Simulation summary

Cl4H4InN in #88 by r2SCAN + SOC -> valence-band spin splitting 0.00 meV, spin-splitting coefficient α_VB 0.00 eV Å, CB spin splitting 0.00 meV, linear spin-splitting coefficient of the conduction band 0.00 eV Å